Calculated properties

formula & system & functional & remark & specific resistance added to the clean boundary's [fΩ m²] & specific resistance [fΩ m²] & mean electron reflection probability [%] & Landauer conductance per area [×10¹⁵ S/m²] \\
\hline
B-doped Σ3 (112)[1-10] symmetric tilt grain boundary of fcc Ir & interstitial segregant, 1.38 atoms/nm² of boundary & LAK + Landauer transport & the same calculation in r2SCAN missed its lab check on pure metals' clean boundaries; may not be converged & -0.034 & 0.569 & 52.8 & 0.9271 \\
RuAl (CsCl prototype) with Al replaced by Co at the Σ5 [001](310) STGB & boundary loaded with 1.18 solute atoms per nm² & PBEsol + Landauer transport & the same calculation in r2SCAN missed its lab check on pure metals' clean boundaries; the functionals differ widely on the added resistance; what a magnetic solute adds depends strongly on the functional; may not be converged & 0 & 2.24 & 74.7 & 0.3326 \\
B at the symmetric (11-23)[1-100] tilt GB in Ru (hcp) & interstitial segregant, 3.63 atoms/nm² of boundary & r²SCAN + Landauer transport & this method missed its lab check on pure metals' clean boundaries; may not be converged & 0.033 & 0.682 & 54.3 & 0.7963 \\
S substituting for Cu at the (211) twin boundary in θ-CuAl2 & boundary loaded with 1.36 solute atoms per nm² & PBEsol + Landauer transport & the same calculation in r2SCAN missed its lab check on pure metals' clean boundaries; may include another fault beside the boundary; may not be converged & 0.167 & 1.03 & 50.5 & 0.4886 \\
interstitial O at the Σ3 (112)[1-10] symmetric tilt grain boundary in fluorite CoSi2 & boundary loaded with 0.96 solute atoms per nm² & r²SCAN + Landauer transport & this method missed its lab check on pure metals' clean boundaries; may not be converged & 0.19 & 1.90 & 60.6 & 0.3192 \\
P at the Σ11 (113)[1-10] STGB of Rh (fcc) & interstitial segregant, 1.19 atoms/nm² of boundary & PBEsol + Landauer transport & the same calculation in r2SCAN missed its lab check on pure metals' clean boundaries; may not be converged & 0.033 & 0.235 & 35.5 & 1.514 \\
H at the Σ3 (112)[1-10] symmetric tilt grain boundary in fcc Cu & interstitial, 6.39 solute atoms per nm² & LAK + Landauer transport & the same calculation in r2SCAN missed its lab check on pure metals' clean boundaries; the solute changed the boundary's structure; may not be converged & 0.189 & 0.299 & 25.2 & 0.8423 \\
Cl_Si substitutional defect at the (011) twin boundary of MnP-type NiSi & boundary loaded with 1.51 solute atoms per nm² & r²SCAN + Landauer transport & this method missed its lab check on pure metals' clean boundaries; may not be converged & 0.2 & 2.04 & 53.4 & 0.2622 \\